Calculated properties

Formula & Case & Method & Remark & Mean Cu-O bond length between added atoms and substrate [angstrom] \\
\hline
fcc Cu(100) with 3.9 × 10¹⁴ O atoms/cm², randomly deposited and annealed & mean value from 2 model surfaces, 102 Å² per periodic surface cell & r²SCAN & the samples are probably one ordered structure & 1.95 \\